compound & space group & system & functional & remark & result \\
\hline
RhCaF$_{5}$ & C2/c & - & r2SCAN & - & enthalpy of formation -2.82 eV per atom \\
niobium gallium carbide MAX phase & P6$_{3}$/mmc & C 1s core level, reference: graphite, in space group 194 & r2SCAN & - & BE relative to E$_{F}$ 282.98 eV; shift in binding energy -1.42 eV; initial-state CLS -0.25 eV; relaxation contribution to the binding energy shift -1.17 eV \\
LiGe$_{2}$N$_{3}$ & Cmc2$_{1}$ & - & r2SCAN & - & enthalpy of formation -0.45 eV per atom \\
Pd$_{4}$Zr$_{3}$Sb$_{4}$ & I-42m & - & r2SCAN & - & Fröhlich coupling constant α for electrons 0.162; electron-polaron binding energy E$_{b}$ 4.1 meV; conduction-band polaron mass 0.70 m0; mean longitudinal optical phonon energy 26 meV \\
InCrCl6 & C2 & at 300 K & r²SCAN+U+rVV10 & - & phonon frequency below which 50% of the heat is carried 39 1/cm; phonon frequency below which 90% of the heat is carried 86 1/cm \\
Na2HPO4 & P21/c & electrons & HSE06 + spin-orbit coupling & - & Seebeck coefficient (1e+18 cm⁻³ doping, 900 K) -548 μV K⁻¹; Seebeck coefficient (1e+19 cm⁻³ doping, 900 K) -351 μV K⁻¹; Seebeck coefficient (1e+20 cm⁻³ doping, 900 K) -167 μV K⁻¹ \\
VFe$_{3}$Se$_{4}$ & P-4 & at 300 K & r2SCAN & - & third-order anharmonic force in classically sampled thermal configurations as a percent of the harmonic force 20; 4ph percentage of the scattering rate of heat-carrying modes 17; wave-like tunneling share of κ$_{L}$ in percent 1 \\
layered LCO & - & - & r²SCAN+U & - & mean longitudinal optical phonon energy 73 meV \\
tetragonal zircon BVO & I4$_{1}$/amd & - & r2SCAN & - & fixed-lattice dE_CBM/dT at 300 K -0.26 meV/K; zero-point renormalization of the conduction band minimum at fixed lattice parameters -226 meV; conduction band edge shift at 300 K (fixed lattice) -275 meV \\
copper thiocyanate & P6$_{3}$mc & - & r2SCAN & signs depend on the cell's orientation & e$_{15}$ component of the piezoelectric stress tensor 0.02 C/m²; e$_{31}$ component of the piezoelectric stress tensor -0.04 C/m²; e$_{33}$ component of the piezoelectric stress tensor -0.06 C/m² \\
AlMnF$_{5}$ & C2/c & - & r²SCAN+U & - & phonon free energy F$_{ph}$(50 K) 59 meV atom⁻¹; phonon free energy F$_{ph}$(100 K) 57 meV atom⁻¹; phonon free energy F$_{ph}$(200 K) 46 meV atom⁻¹; phonon free energy F$_{ph}$(298 K) 27 meV atom⁻¹; phonon free energy F$_{ph}$(600 K) -68 meV atom⁻¹; phonon free energy F$_{ph}$(1000 K) -250 meV atom⁻¹ \\
Ti$_{3}$NiZnMgO$_{9}$ & P3 & - & r²SCAN+U and HSE06 & - & centre of the most intense infrared absorption band 533 1/cm; integrated intensity of the strongest infrared absorption band 3672 km/mol; total intensity of the IR-active modes 17292 km/mol; maximum polar-mode LO frequency ω$_{LO}$ 801 1/cm \\
indium(III) sulfide & Cc & - & r²SCAN and r²SCAN+rVV10 & - & maximum polar-mode LO frequency ω$_{LO}$ 376 1/cm \\
SrHgO2 & R-3m & - & r2SCAN & - & calculated energy gap 2.85 eV \\
InZnON & Pca2$_{1}$ & - & r2SCAN & signs depend on the cell's orientation & piezoelectric charge constant (d$_{15}$) 8.7 pC/N; piezoelectric charge constant (d$_{24}$) 9.6 pC/N; piezoelectric charge constant (d$_{31}$) 5.4 pC/N; piezoelectric charge constant (d$_{32}$) 6.0 pC/N; piezoelectric charge constant (d$_{33}$) -12.5 pC/N \\
Ca2FeTeO6 & P-1 & - & r²SCAN+U and HSE06 & - & maximum polar-mode LO frequency ω$_{LO}$ 776 1/cm \\